DFT results

Task: estimate the DFT (PBEsol) result for polar orthorhombic (Pca21) ZrO2 with Ge on 3.12% of the cation sites and uncompensated vacancies on 3.12% of the O sites (stress-free, one quasi-random Zr31GeO62 cell, single domain, axis 1 the long one and 3 along the polarization as counted from fluorite) (remark: not checked against measurements).
Answer: piezoelectric charge coefficient (d33) -2.8 pm/V, piezoelectric charge coefficient (d31) -2.0 pm/V, piezoelectric charge coefficient (d32) -4.1 pm/V, piezoelectric charge coefficient (d15) -2.9 pm/V, piezoelectric charge coefficient (d24) 9.8 pm/V and effective d33,f of a film clamped by its substrate, along c -4.84 pm/V

Task: estimate the DFT-LDA result for wurtzite AlN with 25% Mg and 12.5% V on the cation sublattice (unstressed single-domain crystal, disorder represented by a single Al30Mg12V6N48 quasirandom cell) (remark: the same calculation in r2SCAN+rVV10 missed its lab check; the gap is narrow, which makes responses unsure).
Answer: piezoelectric charge coefficient (d33) 13.5 pm/V, piezoelectric charge coefficient (d31) -5.0 pm/V, piezoelectric charge coefficient (d15) -2.8 pm/V and effective d33,f of a film clamped by its substrate, along c 8.43 pm/V

Q: What does r2SCAN+rVV10 give for HfO2:Er (Pca2₁, 6.25% cation-site substitution, 1.56% of O sites vacant for charge balance) (mechanically free, single Hf30Er2O63 SQS, monodomain, long axis as 1, polarization as 3, sign of P taken from the fluorite reference) (remark: not checked against measurements)?
A: The piezoelectric charge coefficient (d33) is -2.1 pm/V, the piezoelectric charge coefficient (d31) is -2.0 pm/V, the piezoelectric charge coefficient (d32) is -2.0 pm/V, the piezoelectric charge coefficient (d15) is -2.1 pm/V, the piezoelectric charge coefficient (d24) is 6.6 pm/V and the effective d33,f of a film clamped by its substrate, along c is -3.39 pm/V.

Task: estimate the HSE06 hybrid DFT result for wurtzite Al0.67Sc0.33N in which Si replaces 2.08% of the cations and C replaces 2.08% of the anions (unstressed single-domain crystal, disorder represented by a single Al31Sc16SiCN47 quasirandom cell) (remark: the same calculation in r2SCAN+rVV10 missed its lab check).
Answer: piezoelectric charge coefficient (d33) 22.6 pm/V, piezoelectric charge coefficient (d31) -8.1 pm/V, piezoelectric charge coefficient (d15) -2.1 pm/V and effective d33,f of a film clamped by its substrate, along c 12.27 pm/V

Task: estimate the r2SCAN meta-GGA result for In-substituted wurtzite Al0.75Sc0.25N (2.08% cation-site substitution) (unstressed single-domain crystal, disorder represented by a single Al35Sc12InN48 quasirandom cell) (remark: the same calculation in r2SCAN+rVV10 missed its lab check).
Answer: piezoelectric charge coefficient (d33) 13.1 pm/V, piezoelectric charge coefficient (d31) -4.9 pm/V, piezoelectric charge coefficient (d15) -2.6 pm/V and effective d33,f of a film clamped by its substrate, along c 8.22 pm/V

Task: estimate the DFT-LDA result for wurtzite GaN with 16.7% Mg and 16.7% Ti on the cation sublattice (unstressed single-domain crystal, disorder represented by a single Ga32Mg8Ti8N48 quasirandom cell) (remark: the same calculation in r2SCAN+rVV10 missed its lab check).
Answer: piezoelectric charge coefficient (d33) 6.5 pm/V, piezoelectric charge coefficient (d31) -2.8 pm/V, piezoelectric charge coefficient (d15) -3.3 pm/V and effective d33,f of a film clamped by its substrate, along c 4.24 pm/V

Q: What does DFT-LDA give for wurtzite-type Zn0.67Mg0.33O substituted with sodium on 4.17% of the cation sites and compensating oxygen vacancies on 2.08% of the oxygen sites (unstressed single-domain crystal, disorder represented by a single Zn30Mg16Na2O47 quasirandom cell) (remark: the same calculation in r2SCAN+rVV10 missed its lab check)?
A: The piezoelectric charge coefficient (d33) is 18.0 pm/V, the piezoelectric charge coefficient (d31) is -8.0 pm/V, the piezoelectric charge coefficient (d15) is -12.0 pm/V and the effective d33,f of a film clamped by its substrate, along c is 8.72 pm/V.

Q: What does DFT (PBEsol) give for Zr-substituted wurtzite Al0.75Sc0.25N (cation-site fraction 18.8%) with compensating cation vacancies (cation-site fraction 6.25%) (unstressed single-domain crystal, disorder represented by a single Al24Sc12Zr9N48 quasirandom cell) (remark: the same calculation in r2SCAN+rVV10 missed its lab check)?
A: The piezoelectric charge coefficient (d33) is 60.9 pm/V, the piezoelectric charge coefficient (d31) is -21.3 pm/V, the piezoelectric charge coefficient (d15) is -0.7 pm/V and the effective d33,f of a film clamped by its substrate, along c is 24.77 pm/V.